Calculated properties

r2SCAN+U shifted to the HSE06 gap predicts that orthorhombic FeInGaO<sub>4</sub> (space group Imma, No. 74) has a n (E ∥ a, λ = 589 nm) of 2.06, a refractive index n<sub>b</sub> at 589 nm of 2.08 and a refractive index n in the crystallographic c direction at λ = 589 nm of 2.07. DFT-r2SCAN predicts that Sr3Ag4Sn4 (space group Immm) has an ε″ (interband, 0.5 eV) of 34, an ε″ (interband, 0.75 eV) of 34, an ε″ (interband, 1 eV) of 27, an ε″ (interband, 1.25 eV) of 18, an ε″ (interband, 1.5 eV) of 13 and an ε″ (interband, 2 eV) of 11. r2SCAN+rVV10 predicts that AgAsP2Se6 (space group R-3) has a 4p-projected electron count per Se site in the occupied bands of 4.4 and an occupied Se 4p band center relative to the valence band maximum of -2.94 eV. r2SCAN+rVV10 gives InP5 (space group Pmc21) a cell volume per atom of 21.3 Å^3/atom. DFT-r2SCAN predicts that monoclinic Pd<sub>5</sub>Se (space group C2/m, No. 12) has a Pd 4d PDOS at E<sub>F</sub> (states/eV/Pd atom) of 0.76 and a Se 4p PDOS at E<sub>F</sub> (states/eV/Se atom) of 0.60. r2SCAN+rVV10 gives monoclinic LiHgInBr<sub>4</sub> (space group C2/m, No. 12) a cell volume per atom of 33.0 Å^3/atom. r2SCAN+rVV10 predicts that trigonal FrRbAg<sub>2</sub>Po<sub>2</sub> (space group P-3m1, No. 164) has a 4p-projected electron count per Rb site in the occupied bands of 6.0, an occupied Rb 4p band center relative to the valence band maximum of -11.56 eV, a 4d-projected electron count per Ag site in the occupied bands of 9.9, an occupied Ag 4d band center relative to the valence band maximum of -4.24 eV, a 6p-projected electron count per Po site in the occupied bands of 5.0 and an occupied Po 6p band center relative to the valence band maximum of -1.98 eV. DFT-r2SCAN predicts that tetragonal MoNi<sub>14</sub>Al (space group P4/mmm, No. 123) has an electric field gradient (EFG) V<sub>zz</sub> at molybdenum nuclei of -0.95 ×10²¹ V/m², a Mo-site field-gradient asymmetry parameter of 0.00, an unsigned quadrupole coupling constant (QCC) of Mo of 0.508 MHz, a highest-frequency Mo NQR line of 0.152 MHz, an electric field gradient (EFG) V<sub>zz</sub> at aluminum nuclei of -0.14 ×10²¹ V/m² and an Al-site field-gradient asymmetry parameter of 0.00.